DFT results

Sc2Hf5ZrN8 (I4/mmm); N12; volume: 11.2 Å³/atom
orthorhombic CaZnAl (100) surface (Imm2), 6.8 Å film; r²SCAN; work function: 3.57 eV
Rb3TlTa2S2Br10 (Pmm2); vdW-DF3-opt2 (remark: doubtful: it includes the strain energy of another functional's geometry); energy of mixing from Tl2TaSBr5 and Rb2TaSBr5 in the I4mm structure: 0.616 meV/atom
Ta3WRu2 (P4/mmm); PET-MAD-S 1.6 (machine-learned potential); formation energy: -0.31 eV/atom
Ga5Al2Sb7 (P1), Si substituting for Ga (site 1 of 3), 1 in 10; r²SCAN; lattice constant a: 6.166 Å; lattice constant b: 7.530 Å; lattice constant c: 9.723 Å; mean distance from the doped site to its 4 nearest neighbours: 2.638 Å; change in volume per atom: 0.782 %
rhombohedral Ca$_{3}$WO$_{6}$ (R$\bar{3}$), S atom occupying an O lattice site ($\mathrm{S_{O}}$) (site 2 of 2), 1 in 24; GGA-PBEsol; substitution energy: 2.99 eV
LiSr2RuO6 (I4/m); r2SCAN+rVV10; density of states within about 0.2 eV of the Fermi level: 0.370 states/eV per atom; spin polarisation near the Fermi level: 93.43 %; largest spin moment on one atom: 0.612 μB
ScPdNi4 (F-43m); r²SCAN; lattice constant a: 6.706 Å
trigonal RbNaPtF$_{6}$ (P312), neutral native Rb interstitial ($\mathrm{Rb_{i}}$), 27-atom cell; GGA-PBEsol; net spin moment of the cell: 1 μB; largest spin moment on one atom: 0.204 μB
hexagonal Mn$_{4}$ZnN$_{3}$ (P6$_{3}$/mmc), O atom occupying a N lattice site ($\mathrm{O_{N}}$) (site 1 of 2), 16.7% O; PBEsol+DMFT; largest lasting moment of a d shell in the paramagnet: 4.590 μB; largest instantaneous moment of a d shell: 4.635 μB
orthorhombic In$_{3}$Se$_{2}$S$_{2}$ (Imma); r²SCAN; volume: 25.7 Å³/atom
MgSiO$_{3}$ ilmenite, Nb atom occupying a Si lattice site ($\mathrm{Nb_{Si}}$), 1 in 8; GGA-PBEsol; net spin moment of the cell: 1 μB; largest spin moment on one atom: 0.506 μB
monoclinic Sr$_{5}$AgO$_{6}$ (010) surface (C2/m), 5.3 Å film; r2SCAN+D4; calculated band gap: 0.00 eV
monoclinic Mo$_{3}$P (C2), As atom occupying a P lattice site ($\mathrm{As_{P}}$), 1 in 8; BEEF-vdW (remark: doubtful: it includes the strain energy of another functional's geometry); substitution energy: 1.41 eV
rhombohedral Rb$_{3}$Na$_{2}$AuSb$_{2}$ (10$\bar{1}$0) surface (R$\bar{3}$m), 8.3 Å film; r²SCAN; mean distance to the nearest neighbour: 3.098 Å; distance between the film's outermost nuclei: 11.01 Å; shortest distance between two atoms: 2.600 Å
Rb2CaZn2Se4 (C2/m); HISS; calculated smallest direct gap: 3.187 eV; hole mass (harmonic mean over directions): 0.846 m_e
monoclinic Ga$_{6}$PAs$_{2}$Sb$_{3}$ (Cm), neutral Sb vacancy ($\mathrm{V_{Sb}}$) (site 2 of 3), 36-atom cell, from the pure elements; LDA (remark: doubtful: it includes the strain energy of another functional's geometry); formation energy: 2.77 eV
tetragonal Y$_{2}$PdGa$_{7}$ (P4mm); r²SCAN; density of states within about 0.4 eV of the Fermi level: 0.270 states/eV per atom
CaRu6P4 (P-6m2), S substituting for P (9-fold site), 1 in 12; GGA-PBEsol; substitution energy: 1.31 eV
ScMnGe (I4/mmm), (001) surface, 6.7 Å film; PBEsol+DMFT; largest lasting moment of a d shell in the paramagnet: 1.805 μB; largest instantaneous moment of a d shell: 2.562 μB; mass enhancement of the quasiparticles: 3.688
TiSi2-type TiGe$_{2}$; vdW-DF2; density of states within about 0.4 eV of the Fermi level: 0.399 states/eV per atom
orthorhombic Rb$_{2}$RhCo$_{2}$S$_{4}$ (Fmmm); GGA-PBEsol; lowest optical phonon at the zone centre (negative if imaginary): 67.54 cm⁻¹
rhombohedral Al$_{3}$B$_{2}$As$_{5}$ (R3m); r²SCAN; lattice constant a: 3.766 Å; lattice constant c: 47.05 Å
tetragonal LaCu$_{2}$GaSn (100) surface (P4/nmm), 10.9 Å film; r²SCAN; mean distance to the nearest neighbour: 2.660 Å; distance between the film's outermost nuclei: 9.308 Å; shortest distance between two atoms: 2.441 Å
orthorhombic CaSn$_{2}$S$_{5}$ (Pmmn), 2D sheet, 3 layers; HSE06+D3(BJ); calculated band gap: 2.28 eV
Pb2HgO2Cl2 (C2/m); GAM; calculated smallest direct gap: 2.536 eV
MoAl, film with its surfaces parallel to the (100) planes, about 8 Å thick, with Ti for the outermost Al; HSE06; work function: 3.95 eV
YNiSi (I41md), neutral Y vacancy, 30-atom cell, from the pure elements; BEEF-vdW (remark: doubtful: it includes the strain energy of another functional's geometry); formation energy: 4.42 eV
trigonal ZrTiSi (P31m), neutral Zr vacancy ($\mathrm{V_{Zr}}$), 27-atom cell; LDA; density of states within about 0.4 eV of the Fermi level: 0.877 states/eV per atom
orthorhombic TiCoP (010) surface (Pnma), 7.0 Å film; LDA; density of states within about 0.2 eV of the Fermi level: 0.921 states/eV per atom
cubic MgLa$_{7}$ (Fm$\bar{3}$m), neutral La vacancy ($\mathrm{V_{La}}$) (next to 10 La and 2 Mg), 32-atom cell, Mg-rich; GGA-PBEsol; formation energy: 1.63 eV
tetragonal Ta$_{3}$Mo$_{2}$ (110) surface (I4/mmm), 6.8 Å film; GGA-PBEsol; density of states within about 0.2 eV of the Fermi level: 0.920 states/eV per atom